Simulation summary

compound & symmetry & method & ε$_{1}$ at 633 nm & dielectric loss factor ε″ at 633 nm wavelength \\
\hline
ScPtAu2 & I4/mmm & r²SCAN & 15 & 25 \\
Nb2WMn & Fm-3m & r²SCAN & -10 & 34 \\
Sr$_{2}$PtAu & P2$_{1}$/m & r²SCAN & 4.1 & 13 \\
Cu$_{5}$AgZn$_{2}$ & Amm2 & r²SCAN & -19 & 7.1 \\
BaPd$_{2}$As$_{2}$ & P2$_{1}$/m & r²SCAN & -4.9 & 7.8 \\
SrHf$_{4}$S$_{8}$ & R-3m & r²SCAN & 4.5 & 0.17 \\
CaAgZn & C2/m & r²SCAN & -13 & 16 \\
Ba2MgZn3Sn4 & P-4m2 & r²SCAN & 8.7 & 21 \\
Ba2AgSn3 & Fmmm & r²SCAN & 4.4 & 19 \\
Ca2Pt4AuGa3 & P-4m2 & r²SCAN & -6.9 & 16 \\
CrB-type manganese monoboride & - & r²SCAN & 2.7 & 22 \\
HfNiIrSn & F-43m & r²SCAN & 11 & 15 \\
Mg3Ni4Ga2 & C2/m & r²SCAN & -7.2 & 14 \\
CaNiIn & C2/m & r²SCAN & -5.6 & 14 \\
Ni$_{8}$Pt & I4/mmm & r²SCAN & -16 & 24 \\
NbCuZnAl & Pmmm & r²SCAN & 6.7 & 12 \\